Computed values

According to MACE-MPA-0 (machine-learned potential), the Ga_Fe defect in Pd2CoFe (Pmmm, no. 47) (1/8 substitution) has a substitution energy E_sub of -1.00 eV.
According to rev-vdW-DF2, a sheet of H2NiO2 (P-3m1) (1 layer) has an electron affinity of 1.88 eV.
According to PBEsol, Ga4PAs2Sb (Cm, no. 8) has a formation energy from the elements of -0.25 eV/atom.
At the PBEsol level, the (0 1 0) surface plane of monoclinic YLiO2 (P2_1/c, no. 14) (9.1 Å thick film) shows an electron affinity of 1.60 eV.
According to PBEsol, Zn3MgO4 (Pm-3m, no. 221) has a formation energy from the elements of -1.83 eV/atom.
At the PBE+D3(BJ) level, Si substituting for Ga (site 4 of 4) in Ga4Te2SeS (P3m1) (1 in 16) shows a lattice parameter a of 3.897 angstrom, a lattice parameter c of 16.13 angstrom, an average nearest-neighbor distance at the 4-coordinate dopant site of 2.544 angstrom and a relative change in mean atomic volume of -0.281 %.
According to r2SCAN, the neutral Vac_Ge defect (site 4 of 6) in Ge2SeTe (P3m1, no. 156) (supercell size: 36 atoms) has a maximum atomic displacement in the host lattice of 0.278 angstrom.
At the PBE level, PdTiSi2 (P2_1/m, no. 11) shows a volume of 15.2 Å3/atom.
According to PBEsol, a (11-20) film of CdSnSb2 (about 7 Å thick (on the ordered crystal's own axes), with As for the outermost Sb) has a work function φ of 4.72 eV.
At the PW91 level, a slab model of the (0001) surface of NbLiO3 (approx. thickness 9 Å, K instead of the outermost Li) shows a VBM depth below vacuum of 2.75 eV.
At the LDA level, zinc-blende SiGe (F-43m) shows a θ_D from elastic constants of 470.5 K.
At the HSE06@PBE level, an ultrathin sheet of Sn3S2Se4 (Cm, no. 8) (2-layer slab) shows a calculated minimum direct band gap of 1.334 eV.
At the r2SCAN level, a neutral Te interstitial in Hf2Sn2S7Te (Cm) (24-atom cell) shows a maximum atomic displacement in the host lattice of 0.169 angstrom.
Measurements on the (0001) surface of Zn (P63/mmc) find a surface energy of 0.575 J/m² (hcp, single crystal, (0001) face, cleavage). According to PBE, the (0001) surface plane of hexagonal close-packed Zn (20.9 Å thick film) (remark: doubtful: it includes the strain energy of another functional's geometry) has a surface energy per unit area of 0.17 J/m2.
According to PBEsol, W2Ta2C3N (Fmm2, no. 42) has a ΔH_mix relative to TaWN2 (Pmm2) and TaWC2 (Pmm2) of -129.9 meV atom⁻¹.
At the PBEsol level, the (0 1 0) surface plane of ZnMg2O3 (Immm, no. 71) (8.5 Å thick film) shows a calculated band gap of 2.48 eV.